First-principles data

crystal & case & method & remark & vertical level above valence band of monolayer WS2 (charge 0 to +1) [eV] & relaxation energy after the vertical transition (charge 0 to +1) [eV] & mass-weighted displacement ΔQ between the charge states (+1/0) [amu^½ Å] \\
\hline
W_Hf substitutional defect near the interface of amorphous HfO$_2$ on 1L WS$_2$ & 2.3 Å into the amorphous HfO2 from interface 1, at a site bonded to 6 O & HSE06+D3(BJ) & one site in one model; one charge is only metastable; this method missed its lab check; includes rebonding & 1.50 & 1.17 & 15.6 \\